Simulation summary

BeHgZn2Te4 (Pm), +4.5% isotropic strain within the (001) plane by PBEsol -> longest Hg–X distance (X = first-shell neighbor) 2.830 Å, out-of-plane strain normal to (001) -3.269 %
CsYHgSe3 (Cmcm) by r2SCAN -> longest Hg–X distance (X = first-shell neighbor) 2.748 Å
ordered Cd0.6Hg0.4S0.4Te0.6 (Cm), +1.5% isotropic strain within the (001) plane by LDA -> longest Hg–X distance (X = first-shell neighbor) 2.793 Å, out-of-plane strain normal to (001) -2.118 %
ordered PbHgSe0.5Te1.5 (Cm), uniaxial strain ε = +1.2% along [010] by PBE -> longest Hg–X distance (X = first-shell neighbor) 2.928 Å, avg. transverse strain εT -0.377 %
AuHgSn8 (C222), uniaxial strain ε = +0.8% along [100] by PBE -> longest Hg–X distance (X = first-shell neighbor) 3.106 Å
Hg2ZnTe3 (C2), uniaxial strain ε = +1% along [001] by PBEsol -> longest Hg–X distance (X = first-shell neighbor) 2.739 Å, avg. transverse strain εT -0.357 %
HgZn3S2Se2 (Cm), +1.5% uniaxial strain along [100] by r2SCAN -> longest Hg–X distance (X = first-shell neighbor) 2.628 Å, avg. transverse strain εT -0.442 %
CdHg5S6 (Pm), -2.25% biaxial strain in the (001) plane by PBE -> longest Hg–X distance (X = first-shell neighbor) 2.581 Å, out-of-plane strain normal to (001) 1.950 %